Formula, Space group, Case, Method, Remark, Result
CuGaW2O6, R3, -, r2SCAN meta-GGA, -, lowest zone-center optical phonon frequency (negative if imaginary) -232.5 cm-1
Hf2Mn3Ir, R-3m, -2% biaxial strain in the (11-20) plane, HSEsol, not the ground state, V/N 16 Å^3/atom
NbAl, #187, -, GGA-PBEsol, -, density of states within about 0.2 eV of the Fermi energy 0.729 states/eV per atom; mean Fermi velocity ⟨v_F⟩ 4.676 10⁵ m/s; modulus of rigidity (Hill average) 55.17 GPa; Hill Young's modulus E_H 147.1 GPa; elastic constant C11 203.6 GPa; elastic constant C12 153.3 GPa
LaRuGa5, P4/mmm, -, r2SCAN meta-GGA, -, E_f -0.5 eV/atom
RbBa2TaO5, Immm, +0.8% biaxial strain in the (010) plane, r2SCAN meta-GGA, -, cell parameter a 4.092 Å; length of lattice vector b 6.490 Å; cell length c 12.18 Å; D_calc 6.379 g/cm^3; ⟨d_NN⟩ 2.283 Å; shortest bond length from Ba to its first coordination sphere 2.666 Å
Ca4RuIrRh2N4, #69, -, HSE03+SOC, -, computed bandgap 0.0 eV
ScAl3N4, P3m1, -0.5% biaxial strain in the (0001) plane, GGA-PBEsol, -, computed bandgap 3.0 eV
Ca3W2P6, #139, -, AM05, -, density of states within about 0.4 eV of the Fermi energy 0.510 states/eV per atom